Simulation summary

- amorphous InGaZnO4 of low density (5.24 g/cm³), O atom (bonded to 1 In, 1 Ga and 1 Zn at 1.84 to 2.09 Å), defect-free, quenched sample 7: r2SCAN with semicore states (remark: such values missed their lab check; a learned potential made the glass) quadrupole coupling C_Q of ¹⁷O 5.72 MHz